* adsorbate-free Rh (111) facet, surface Rh atom (bonded to 9 Rh, and to Cl of the adsorbate; level with the adsorbate-free surface's top heavy atom; one of 3 alike) beside reacted HCl (split into Cl (on Rh) and H (on Rh)), coverage 1.01 per nm²: r2SCAN+rVV10 (remark: other products may be lower) shortest Rh–Rh bond length 2.62 Å, Rh-Rh bond length (max) 2.77 Å, substrate–adsorbate bond distance d(Rh–Cl) 2.41 Å